formula, symmetry, case, functional, remark, result
corundum-type Ga2O3, -, As(O) center, hybrid DFT (HSE06), the host's gap may be too narrow; not checked against measurements, (3+/+) thermodynamic transition level above the valence band edge 2.87 eV; (3+/+) thermodynamic transition level below the conduction band edge 1.77 eV; (+/-) thermodynamic transition level above the valence band edge 3.40 eV; (+/-) thermodynamic transition level below the conduction band edge 1.24 eV
isolated Au adatom on free-standing single-layer antimonene (β phase), -, -, r²SCAN+rVV10, such values missed their lab check, (+/0) thermodynamic transition level above the valence band edge 0.08 eV; (+/0) thermodynamic transition level below the conduction band edge 1.42 eV; ε(+1/0) vs. vacuum -4.99 eV; (0/-) thermodynamic transition level above the valence band edge 0.98 eV; (0/-) thermodynamic transition level below the conduction band edge 0.53 eV; ε(0/-1) vs. vacuum -4.09 eV
substitutional Nb on the Mo site in freestanding 2H-MoTe2 monolayer, -, -, r²SCAN+rVV10, such values missed their lab check, (0/-) thermodynamic transition level above the valence band edge 0.36 eV; (0/-) thermodynamic transition level below the conduction band edge 0.81 eV; ε(0/-1) vs. vacuum -4.71 eV
"vanadium–vacancy pair, with V substituting for Mo and the vacancy on the S sublattice, in free-standing single-layer 2H-MoS2", -, -, r²SCAN+rVV10 + SOC, such values missed their lab check, (+/0) thermodynamic transition level above the valence band edge -0.23 eV; (+/0) thermodynamic transition level below the conduction band edge 1.96 eV; ε(+1/0) vs. vacuum -6.35 eV; (0/-) thermodynamic transition level above the valence band edge 0.77 eV; (0/-) thermodynamic transition level below the conduction band edge 0.96 eV; ε(0/-1) vs. vacuum -5.35 eV
GeSi3, P-4m2, "Ni on Si's site, an ordered alloy, on the 1c site with 4 Si neighbours at a mean 2.36 Å", DD-RSH-CAM, less sure for a partly filled d or f shell; a charge may not be stable; this method missed its lab check, (-/2-) thermodynamic transition level above the valence band edge 0.86 eV; (-/2-) thermodynamic transition level below the conduction band edge 0.03 eV
ScAl7N8, Cm, "interstitial Ti, an ordered alloy", G₀W₀@r²SCAN + r²SCAN relaxation energies, a lower state may be missing; less sure for a partly filled d or f shell; a charge may not be stable; the host's gap may be too narrow; not converged with the cell's size; not checked against measurements, (-/3-) thermodynamic transition level above the valence band edge 5.59 eV
zinc-blende AlP, -, C(Al) center, hybrid DFT (HSE06), a lower state may be missing; this method missed its lab check, (+/0) thermodynamic transition level above the valence band edge 1.77 eV; (+/0) thermodynamic transition level below the conduction band edge 0.51 eV
α-SnO, "P4/nmm, #129", K(i) center, HSE06 + a hydrogenic model with r²SCAN's band mass, an unsure finite-size correction; a lower state may be missing; this method missed its lab check, (+/0) thermodynamic transition level above the valence band edge 0.33 eV; (+/0) thermodynamic transition level below the conduction band edge 0.01 eV
hafnon (HfSiO4), -, "V(Si) center, net spin 1 μB at charge -3 and 0 μB at charge -4, in a metastable form at charge -4", DFT (r2SCAN), one charge is never the lowest (negative U); this method missed its lab check, (3-/4-) thermodynamic transition level above the valence band edge 2.24 eV; (3-/4-) thermodynamic transition level below the conduction band edge 3.76 eV
Si, -, "Sn(Si)-Si(i), net spin 0 μB at charge +2 and 1 μB at charge +1", HISS, one charge is never the lowest (negative U); this method missed its lab check, (2+/+) thermodynamic transition level above the valence band edge 0.90 eV; (2+/+) thermodynamic transition level below the conduction band edge 0.52 eV
low quartz (SiO2), -, "Pb(Si) center, net spin 1 μB at charge -1 and 0 μB at charge -2", HISS, this method missed its lab check, (-/2-) thermodynamic transition level above the valence band edge 5.70 eV; (-/2-) thermodynamic transition level below the conduction band edge 3.27 eV
cristobalite-like GeSe2, "I-42d, #122", C(Se) center, DD-RSH-CAM, -, (0/-) thermodynamic transition level above the valence band edge 0.82 eV; (0/-) thermodynamic transition level below the conduction band edge 2.07 eV; (-/2-) thermodynamic transition level above the valence band edge 1.88 eV; (-/2-) thermodynamic transition level below the conduction band edge 1.00 eV